Calculated properties

NaCuIn2S4 in I-4
functional: r2SCAN meta-GGA
electron effective mass: 0.19 electron masses

NH4MnPO4·H2O in Pnma
functional: HSE06 hybrid DFT
calculated band gap: 4.94 eV